optB86b-vdW gives IrCu (space group P4/nmm, tetragonal) a density of states within about 0.2 eV of the Fermi energy of 0.736 states/eV per atom, an average vF of 3.370 10⁵ m/s, a shear modulus (VRH average) of 107.1 GPa, a VRH-averaged elastic modulus E of 277.7 GPa, a stiffness matrix element C11 of 406.2 GPa and a stiffness matrix element C12 of 155.8 GPa.